Compound & Symmetry & Case & Theory & Remark & Result \\
\hline
La₃Pd₄ & P2₁/m & neutral V_{La} (7-fold site), supercell of 28 atoms & GGA-PBEsol & - & N(E) within ~0.4 eV of EF 0.604 states/eV per atom \\
MgCd₂Zn₃Se₆ & Cm & neutral Oᵢ, supercell of 36 atoms & HSE & - & calculated largest spacing between adjacent energy levels near the Fermi level 2.140 eV; calculated E_LUMO − E_HOMO 2.140 eV \\
LaCuNiGe2 & Cmme & Si substituting for Ge (5-fold site), 1 in 12 & DFT-LDA & - & N(E) within ~0.4 eV of EF 0.460 states/eV per atom \\
InAl₂AsSb₂ & Imm2 & - & GGA-PBEsol & - & calculated lowest direct band-gap energy E_dir 0.749 eV \\
VRh₃ & P6₃/mmc & - & HSE & - & N(E) within ~0.4 eV of EF 0.508 states/eV per atom \\
(100) Ca₂CrN₃ surface & P1̄ & 9.4-Å-thick slab & optB86b-vdW & - & calculated lowest direct band-gap energy E_dir 0.840 eV \\
RuIr₄ & R3̄m & - & HSE & doubtful: it includes the strain energy of another functional's geometry & E_f 0.0 eV/atom \\
(110) BaScZn₂ surface & P4/mmm & 5.0-Å-thick slab & r²SCAN & - & mean nearest-neighbour distance 2.877 Å; vertical distance between the film's topmost and bottommost nuclei 3.400 Å; shortest interatomic contact 2.655 Å \\
(112̄0) BaIrNiCu surface & R3m & 4.2-Å-thick slab & HISS & doubtful: it includes the strain energy of another functional's geometry & surface energy per unit area 1.0 J/m2 \\
Ba2In2O5 & Ima2 & Ga substituting for In (6-fold site), 1 in 8 & GGA-PBEsol & - & substitutional energy -0.4 eV \\
SiBi₃S₆ & Cmc2₁ & - & GGA-PBEsol & - & N(E) within ~0.4 eV of EF 0.341 states/eV per atom \\
NiAg₈ & I4/mmm & - & r2SCAN+SOC & - & N(E) within ~0.4 eV of EF 0.383 states/eV per atom \\